Q: What does DFT-PBE give for a sheet of VSSe (on the lattice of MoSSe) (remark: doubtful)?
A: The vacuum work function is 5.45 eV.

Task: estimate the DFT (LDA) result for a sheet of MoReS3Se (+1.5% uniaxial strain along a shortest lattice vector, other dimensions held) (remark: doubtful).
Answer: vacuum work function 4.55 eV